compound & symmetry & system & theory & isotropic hyperfine coupling constant for ⁹Be [MHz] & ⁹Be anisotropic hyperfine parameter b (A∥ = a + 2b) [MHz] & quadrupole interaction constant eQV_zz/h for ⁹Be [MHz] & Voronoi spin population of the atom [electrons] \\
\hline
4H-SiC & #186 & P_C–Be_Si complex, 4H polytype, charge 0, spin 1/2, on the hexagonal site of Si and the quasi-cubic site of C, about C1 symmetry, nucleus: Be with 3 C at 1.81 to 1.85 Å and 1 P at 2.12 Å, part of the defect, 2.12 Å from the atom with the most spin & r2SCAN on HSE06 geometries & -4.47 & -0.79 & 1.28 & 0.049 \\
β-Ga2O3 & - & Ca_Ga–Be_Ga complex, charge -1, spin 1/2, on the Ga site with 4 O at a mean 1.84 Å and the Ga site with 6 O at a mean 2.00 Å, about C1 symmetry, nucleus: Be with 4 O at 1.63 to 1.73 Å, part of the defect, 1.73 Å from the atom with the most spin & PBEsol on HSE06 geometries & 3.02 & -0.96 & 0.56 & -0.006 \\